Li<sub>2</sub>RbBrCl<sub>2</sub> [Immm], +1.6% uniaxial strain along [010], other dimensions held | DFT (LDA) | energy relative to the unstrained cell: 0.722 meV/atom | uniaxial stress, positive in tension: 0.720 GPa
Hg3ZnSTe3 [R3m], +5.4% shear strain between [11-20] and [0001] | DFT (r2SCAN) | energy relative to the unstrained cell: 2.062 meV/atom | shear stress: 0.527 GPa